Calculated properties

DFT-r2SCAN predicts that Ni₂As (space group P4/nmm) (remark: elastically unstable) has an elastic constant C11 of 208 GPa, an elastic constant C12 of 143 GPa, an elastic constant C13 of 140 GPa, an elastic constant C33 of 291 GPa, an elastic constant C44 of -57.5 GPa and an elastic constant C66 of 39.3 GPa.
DFT-r2SCAN gives ordered ScHf₀.₅Zr₀.₅P₂ (space group P2/m) an elastic constant C44 of 101 GPa, an elastic constant C55 of 101 GPa, an elastic constant C66 of 82.1 GPa, an elastic constant C15 of -29.9 GPa, an elastic constant C25 of 30.0 GPa and an elastic constant C35 of 0.0 GPa.
DFT-r2SCAN predicts that Ca₂Cu₇Zn₃ (space group P2/m) has an elastic constant C46 of 2.1 GPa.
DFT-r2SCAN gives Ca₃Ga₂Si₃O₁₂ garnet an elastic constant C11 of 298 GPa, an elastic constant C12 of 96.8 GPa and an elastic constant C44 of 89.2 GPa.
DFT-r2SCAN predicts that Sc2Si9B36C (space group Cm) has an elastic constant C44 of 164 GPa, an elastic constant C55 of 162 GPa, an elastic constant C66 of 106 GPa, an elastic constant C15 of -6.0 GPa, an elastic constant C25 of -0.9 GPa and an elastic constant C35 of 34.5 GPa.
r2SCAN+rVV10 gives TaV₂Te₆ (space group C2/m) an elastic constant C46 of 11.7 GPa.
DFT-r2SCAN gives AlSiAs3 (space group Pnma) an elastic constant C11 of 168 GPa, an elastic constant C12 of 33.5 GPa, an elastic constant C13 of 48.1 GPa, an elastic constant C22 of 165 GPa, an elastic constant C23 of 30.3 GPa and an elastic constant C33 of 118 GPa.
DFT-r2SCAN predicts that CaZrTi₂O₇ (space group P1̄) has an elastic constant C44 of 108 GPa, an elastic constant C55 of 109 GPa, an elastic constant C66 of 84.4 GPa, an elastic constant C14 of -1.7 GPa, an elastic constant C15 of 5.6 GPa and an elastic constant C16 of 12.3 GPa.